Computed values

Crystal; Symmetry; System; Method; Remark; Substitution energy [eV]
W3Si5C8; Pm, No. 6; Sn_C (site 6 of 8), 1/16 substitution; PET-OMat-S (machine-learned potential); -; 3.57
Mg-La-In compound MgLa3In12; P4/mmm, No. 123; Ba_La (site 1 of 2), 1/6 substitution; DFT (r2SCAN); -; 1.13
stannite Cu2CdSnSe4; I-42m, No. 121; Ni_Cu, 1/8 substitution; DFT-PBEsol; doubtful; 0.48
LaIr2SnGe; P4/nmm; Al substituting for Ge, 1 in 8; hybrid DFT (HSE06); -; -0.14
hafnium nickel phosphide (Hf2Ni12P7); P-6, No. 174; Zr_Hf (18-fold site), 1/4 substitution; DFT-PBEsol; -; -0.44
Ti5Ge3; P63/mcm; Mn substituting for Ge, 1 in 12; r2SCAN+rVV10; -; 2.64
Ta-Ru-Co compound Ta2Ru3Co3; P4mm, No. 99; Pt_Co (next to 4 Co, 4 Ru and 4 Ta), 1/12 substitution; r2SCAN+rVV10; -; -1.28
zirconium nickel silicide (ZrNi2Si2); I4/mmm, No. 139; As_Ni, 1/10 substitution; hybrid DFT (HSE06); -; 2.56
magnesium lanthanum rhodium germanide (MgLaRhGe2); I-4m2, No. 119; Ba_La, 1/5 substitution; OFR2; doubtful: it includes the strain energy of another functional's geometry; 1.51
yttrium palladium rhodium germanide (Y2Pd3RhGe4); C222, No. 21; In_Pd (4-fold site), 1/9 substitution; DFT-PBEsol; doubtful: it relaxed to a cell whose proportions differ from the given one's by over 8%; 1.61
Mg2SiO4; Cmc21, No. 36; Mo_Si, 1/6 substitution; mBEEF; doubtful: it includes the strain energy of another functional's geometry; 3.31
Ni3Sn-type Ti3In; -; Si_In, 1/6 substitution; hybrid DFT (HSE06); -; -1.24
GeBi2Te4; R-3m; Re substituting for Bi, 1 in 8; r2SCAN+rVV10; -; 2.53
vanadium cobalt silicide (VCo2Si3); R3m, No. 160; Pt_Co (next to 7 Si and 1 V), 1/8 substitution; DFT (LDA); doubtful: it includes the strain energy of another functional's geometry; -0.16
Mg-La-Sc-Pd compound MgLaSc2Pd4; R-3m, No. 166; Ti_Sc, 1/8 substitution; PET-OMAD-S (machine-learned potential); -; 0.88
strontium bismuth oxide (SrBi2O4); R-3m, No. 166; Pb_Bi, 1/8 substitution; HSE06+D3(BJ); doubtful: it includes the strain energy of another functional's geometry; 1.35